First-principles data

formula & system & theory & remark & result \\
\hline
cyclo[C(CH2CH3)CH2CHCHCHCH] adsorbed on Ru(10-11) & - & r2SCAN+rVV10//rev-vdW-DF2 & the same calculation in rev-vdW-DF2 missed its lab check & formation energy referenced to gas-phase CH$_{4}$ and H$_{2}$ 5.38 eV \\
N on O's site in amorphous InGaZnO4 & at an O site originally bonded to Ga at 1.84 Å, Ga at 1.88 Å, Zn at 2.03 Å, Fermi level at the conduction band minimum, against ½N2 and ½O2 & HSE06 (relaxed in HSE06) & a learned potential made the glass; not checked against measurements, and a related check on crystals missed; one site in one model & ΔE$_{f}$ (charge +1) 5.71 eV; ΔE$_{f}$ (charge 0) 4.82 eV; ΔE$_{f}$ (charge -1) 3.85 eV \\
CHCHCH(ads) on Rh(211) & - & r2SCAN+rVV10//rev-vdW-DF2 & the same calculation in rev-vdW-DF2 missed its lab check; the slab's lower magnetic state isn't used & formation energy referenced to gas-phase CH$_{4}$ and H$_{2}$ 2.50 eV \\
CHOH* on Mo(110) with C5H5 preadsorbed at 2.3 nm⁻² & 1.75 nm² cell & r2SCAN+rVV10//rev-vdW-DF2 & the same calculation in rev-vdW-DF2 missed its lab check on clean surfaces & ΔE$_{form}$ with CH$_{4}$, H$_{2}$O and H$_{2}$ gases as the energy reference 1.00 eV \\
CCHCHCHC(ads) on Ir(111) & - & rev-vdW-DF2 & this method missed its lab check & formation energy referenced to gas-phase CH$_{4}$ and H$_{2}$ 4.33 eV \\